## beryllium monoxide (P42/mnm, no. 136)
GLLB-SC results
directional harmonic mean hole mass ⟨1/mh*⟩⁻¹: 1.262 m_e

## Mo2SeS3 (P3m1), +0.8% biaxial strain in the (0001) plane
GFN1-xTB (tight binding) results
remark: doubtful: it relaxed to a cell whose proportions differ from the given one's by over 8%
directional harmonic mean hole mass ⟨1/mh*⟩⁻¹: 1.208 m_e
E_strain: 1.289 meV per atom
mean biaxial stress (tension positive): 1.383 GPa

## SnSi7C8 (R3m, no. 160), under uniaxial strain of +2% in the [11-20] direction
DFT (PBE) results
remark: doubtful: the gap is so narrow that the bands may be inverted
directional harmonic mean hole mass ⟨1/mh*⟩⁻¹: 0.615 m_e

## In2GaAlO6 (P-6m2, no. 187), under uniaxial strain of +0.8% in the [0001] direction
DFT-LDA results
remark: doubtful
directional harmonic mean hole mass ⟨1/mh*⟩⁻¹: 1.882 m_e

## Ga3AlB2N6 (Amm2, no. 38), under 1 GPa pressure
vdW-DF-cx results
remark: doubtful
directional harmonic mean hole mass ⟨1/mh*⟩⁻¹: 0.606 m_e

## BST 50/50 (Amm2, no. 38), under biaxial strain of +3% in the (001) plane
DFT (PBE) results
remark: doubtful
directional harmonic mean hole mass ⟨1/mh*⟩⁻¹: 1.179 m_e

## InSc3O6 (Pm)
r2SCAN meta-GGA results
remark: doubtful
directional harmonic mean hole mass ⟨1/mh*⟩⁻¹: 1.351 m_e

## Ga2B2N3As (Pmm2), at 8 GPa
DFT (PBE) results
directional harmonic mean hole mass ⟨1/mh*⟩⁻¹: 1.089 m_e

## Ga4TeSeS2, freestanding sheet, +1% in-plane biaxial strain
DFT-LDA results
directional harmonic mean hole mass ⟨1/mh*⟩⁻¹: 0.198 m_e
E_strain: 1.807 meV per atom
mean normal membrane stress (tension positive): 0.950 N/m

## MoSeTe, freestanding sheet
DFT (PBE) results
directional harmonic mean hole mass ⟨1/mh*⟩⁻¹: 0.707 m_e

## Al4PAs3 (Pmm2), -0.8% biaxial strain in the (001) plane
r2SCAN meta-GGA results
remark: doubtful
directional harmonic mean hole mass ⟨1/mh*⟩⁻¹: 0.294 m_e

## PbSi2C3 (Imm2, no. 44), under uniaxial strain of +0.8% in the [010] direction
mBJ results
directional harmonic mean hole mass ⟨1/mh*⟩⁻¹: 0.839 m_e